First-principles data

amorphous HfO2 with 6.7 OH/nm², reaction O-H* + HfCp(NMe2)3 → O-Hf(C5H5)(NMe2)2* + HNMe2 (HfCp(NMe2)3 = (cyclopentadienyl)tris(dimethylamido)hafnium) at a full inhibitor layer of bis(dimethylamino)dimethylsilane (bound by SiMe2(NMe2)2 + H* → SiC4H12N* + C2H7N; 1.7 per nm²), 1.19 nm² cell, gas at 10 Pa by transition-state theory on optB88-vdW//r²SCAN+rVV10 (remark: not checked against measurements; a product has no bond to the surface, and might desorb; a surface atom is drawn up, over an unknown barrier; one patch of a glass that a learned potential made; with estimated vibrations) → log10 of the net rate per site in s⁻¹, ignoring competing reactions (150 °C) -19.7, log10 of the net rate per site in s⁻¹, ignoring competing reactions (250 °C) -17.3, log10 of the net rate per site in s⁻¹, ignoring competing reactions (350 °C) -15.7
HfF4(100) + 1 HfF4 unit, reaction HfCl3* + F* → HfFCl3(g) at the added Hf atom (originally bonded to 6 F), 1.52 nm² cell by ωB97M-V//r²SCAN+rVV10 (remark: not checked against measurements) → desorption energy of the etch product 1.93 eV
hydrogen-covered silicon (001) 2×1 surface, reaction AsH3(g) + H* → AsH2* + H2(g) (exchange with a surface group; the two bonds swap partners) at a surface Si atom, 2.36 nm² cell by rev-vdW-DF2//r²SCAN+rVV10 (remark: not checked against measurements) → adsorption energy before reaction (negative if bound) -0.20 eV, reaction energy (from the separated reactants to the separated products) -0.44 eV, reaction energy (from the separated reactants to the adsorbed products, before desorption) -0.47 eV, desorption energy of the gaseous product 0.03 eV
gas-phase ion-pair formation e⁻ + tBuSH → CH3C(CH2)(CH3)SH⁺ (rearranged) + H⁻ + e⁻, parent molecule: tert-butanethiol by CCSD(T)//ωB97X-D3(BJ) (remark: not checked against measurements) → thermochemical threshold energy at 0 K 9.80 eV
hydroxylated α-cristobalite SiO2(101) (single silanols, 4.9 OH/nm²), band of the Si-O stretch of OH bonded to Si (mixed with the motion of the slab's own bonds; one mode per cell) at the reacting site after the step O-H* + SiMe3Cl → O-SiMe2Cl* + CH4, 1.6 nm² cell by r²SCAN+rVV10 (remark: such values missed their lab check in r2SCAN+rVV10; the product may have lower forms) → harmonic wavenumber 969 cm-1, harmonic wavenumber with D in place of H 944 cm-1
the gas-phase dissociative electron attachment e⁻ + TeCl(NMe2) → TeCl⁻ + NMe2 by ωB97M-V//ωB97X-D3(BJ) (remark: not checked against measurements) → thermochemical threshold energy at 0 K -0.38 eV
organosilicate glass (SiCOH) with CH2 as a quarter of its bridges (modelled as Si32C16O48H32), reaction Si-C + HCl → Si-Cl + H-C of one molecule with one Si-C bond, at one 1.86 Å bond picked as typical, with the attacked Si bonded to 2 O and 2 C, and the leaving C to 2 H and 2 Si at angles of 107°, 110° and 115° to the bond, before the molecule comes by r²SCAN+rVV10 (remark: the glass is a bond-switching model) → Bader charge of the attacked Si 3.04 e, Bader charge of the leaving C -1.40 e
amorphous In-Ga mixed oxide with a molar In-to-Ga ratio of 1:2, O atom (bonded to 2 In and 1 Ga; 2.68 Å from the defect) at interstitial H (charge -1; as H on metal; nearest metals Ga at 1.5 Å, In at 3.0 Å, In at 3.0 Å, Ga at 3.1 Å and Ga at 3.2 Å) by LAK on r²SCAN geometries (remark: such values missed their lab check; a learned potential made the glass; usually not the lowest form at this charge) → quadrupole coupling C_Q of ¹⁷O 5.23 MHz
beta-silicon nitride, C_N-V_N pair, charge +1, spin 1/2, on the N site with 3 Si at a mean 1.74 Å and the N site with 3 Si at a mean 1.74 Å, about C1 symmetry, nucleus: Si with 3 N at 1.73 to 1.75 Å and 1 C at 1.82 Å, 1.82 Å from the atom with the most spin by hybrid DFT (HSE06) (remark: this charge is never the stable one; the isotropic part lacks core polarization) → isotropic ²⁹Si hyperfine coupling a 35.3 MHz, axial ²⁹Si hyperfine coupling b (A∥ = a + 2b) -1.08 MHz
the reaction Ru(C6H6)(chd)* → Ru(cyclo[CH2CHCHCHCHCH])(C6H6)* + H* on Ru(0001) precovered with 3.8 NH per nm², 1.59 nm² cell, chd: 1,3-cyclohexadiene by harmonic transition-state theory on r²SCAN+rVV10//rev-vdW-DF2 (remark: the same calculation in rev-vdW-DF2 missed its lab check on clean surfaces' barriers; any barrier to entering the layer is left out; may be too fast, as any rise to the separated fragments isn't counted) → log10 of the reaction probability per collision from the gas (300 °C, if the layer doesn't block it) -2.2
gallium arsenide in F-43m, tellurium on the arsenic sublattice at the As-core 90° Shockley partial dislocation, Burgers vector 1/6⟨112⟩, line along ⟨110⟩, glide plane (111), core structure: glide set, with the double-period reconstruction, one defect per 16.0 Å of line by DFT (r2SCAN) (remark: this method missed its lab check in Si; includes the potential of a charged line, which depends on the cell) → binding energy to the dislocation (positive if they attract, Fermi level at mid-gap, charge -1 at the core and +1 in the bulk) 0.33 eV, binding energy to the dislocation (positive if they attract, charge +1) -0.04 eV
4H-silicon carbide, As_Si-V_Si pair, 4H polytype, charge -2, spin 1/2, on the quasi-cubic site of Si and the quasi-cubic site of Si, about C1 symmetry by r²SCAN on HSE06 geometries → net spin on all the As atoms 0.00 electrons, net spin on all the C atoms 0.97 electrons, net spin on all the Si atoms 0.03 electrons